Computed values

| compound | space group | functional | result |
|---|---|---|---|
| tantalum tetrafluoride | I4/mmm | r²SCAN+rVV10 | density of states within about 0.2 eV of the Fermi level 0.420 states/eV per atom; shear modulus (Hill average) 37.93 GPa; Young's modulus (Hill average) 93.91 GPa; elastic constant C11 334.0 GPa; elastic constant C12 22.53 GPa; elastic constant C13 -1.61 GPa |
| Sb2SSe2 | P-3m1 | LDA | bulk modulus 48 GPa |